We ran ωB97M-V/SMD//B3LYP-D4 on intermediate II of the aqueous-phase hydrolysis of Si–O in Si(OH)₂F–OSi(OH)₃ (SiO₂ cluster) (6 further explicit waters, in pure water, associative path; at this point: adduct) and found that its WBI(Si–O_leaving) is 0.56, its intrinsic atomic orbital (IAO) charge on the Si center is 1.92 e and its intrinsic atomic orbital (IAO) charge of the departing oxygen is -1.05 e.
We ran ωB97M-V/SMD//B3LYP-D4 on the first transition state in the aqueous cleavage of the Si-O bond of Si(NH2)2(OH)-OSiH3 (a cluster model of silicon oxynitride) by H3PO4 with H3O⁺ (3 further explicit waters, etchant at 1 mol/L, its parts already together, associative path; at this point: Si-O forms and H transfer) and found that its WBI(Si–O_leaving) is 0.77, its intrinsic atomic orbital (IAO) charge on the Si center is 1.89 e, its intrinsic atomic orbital (IAO) charge of the departing oxygen is -1.00 e and its bond order (Wiberg) of the nascent Si–O bond is 0.05.
When the fourth transition state in the aqueous cleavage of the Si-O bond of SiF₃-OSiH₃ (a cluster model of SiO₂) by H₃PO₄ (4 further explicit waters, etchant at 1 mol/L, associative path; at this point: H transfer) is calculated with ωB97M-V/SMD//B3LYP-D4, the WBI(Si–O_leaving) is 0.38, the intrinsic atomic orbital (IAO) charge on the Si center is 1.95 e and the intrinsic atomic orbital (IAO) charge of the departing oxygen is -0.83 e.
We ran ωB97M-V/SMD//B3LYP-D4 on the intermediate in the aqueous cleavage of the Si-O bond of Si(OH)2F-OH by two HF (3 further explicit waters, etchant at 1 mol/L, its parts already together, associative path; at this point: adduct) and found that its WBI(Si–O_leaving) is 0.42, its intrinsic atomic orbital (IAO) charge on the Si center is 1.99 e and its intrinsic atomic orbital (IAO) charge of the departing oxygen is -0.72 e.